Computed values

Calculations on the reaction Ni(tmeda)Cl* + AlH(CH3)2Cl* → Ni(tmeda)(CH3)Cl* + AlH(CH3)Cl* on Al-terminated NiAl(100) (tmeda: tetramethylethylenediamine) with harmonic transition-state theory on rev-vdW-DF2 (remark: this method missed its lab check on barriers; a bond is so stretched that an adsorbate may be little more than its pieces; only an estimate, as no saddle converged) yield a common logarithm of the rate constant of the forward reaction in s⁻¹ per site, at 200 °C and unit coverages of 2.8, a common logarithm of the rate constant of the forward reaction in s⁻¹ per site, at 300 °C and unit coverages of 4.5, a common logarithm of the rate constant of the forward reaction in s⁻¹ per site, at 400 °C and unit coverages of 5.7 and a log₁₀(k_−1/s⁻¹), reverse step, per site with θ = 1 for each reacting adsorbate, T = 300 °C of 9.3.
Calculations on C on O's site in wurtzite ZnO (P63mc) (net spin 2 μB at charge 0 and 1 μB at charge -1) with HSE06 yield a trap level E_t − E_v (0/-) of 2.20 eV and a trap depth E_c − E_t (0/-) of 0.35 eV.